Computed values

1. CsAgPbF6 [P312]: PBEsol K0 20 GPa
2. Mo₄VSi₃ [#140], (101) surface plane, t_film = 4.3 Å: r²SCAN vacuum work function 4.48 eV
3. Zn₅Co₆Hf [#65], (010) surface plane, t_film = 18.2 Å: HSE06 (remark: doubtful: the cells may be in different spin or electronic states, so their differences needn't come from the stated change) vacuum work function 4.58 eV
4. Al₈NbPt₆ [#162], two widely spaced dopants: PBEsol+DMFT maximum dynamically screened moment of a d shell in the paramagnetic state 0.233 μB, highest instantaneous on-site magnetic moment of the d electrons 1.705 μB
5. Hf3Ta3W2C8 [P2/m]: PBEsol computed energy band gap 0.00 eV
6. CaAu2GaAl [P4/nmm], (100) surface, 4.3 Å film: r²SCAN surface energy 0.92 J/m^2
7. Bi₂Se₃O₁₀ [#15], Sb_Se defect (3-fold site), 1 out of 6: PBEsol total magnetic moment per cell 1 μB, maximum site-projected spin moment 0.146 μB
8. Al₆Rh₅Ru [#71], (001) surface plane, t_film = 6.3 Å: HSE06 (remark: doubtful) electronic density of states near the Fermi level (within about 0.2 eV) 0.240 states/eV per atom